{"compound": "La₃SbSe₂", "space_group": "Immm", "method": "r2SCAN", "volume [Å³ per atom]": 30.8}
{"compound": "Mn₃Fe₃(PO₄)₄", "space_group": "P2₁", "method": "r2SCAN", "volume [Å³ per atom]": 11.8}